Simulation summary

Compound & Space group & Theory & Atomic volume [Å^3/atom] \\
\hline
Sc$_2$PdAuGa$_4$ & Amm2 & r²SCAN & 17 \\
La$_2$CuSi$_3$ & Imm2 & r²SCAN & 21 \\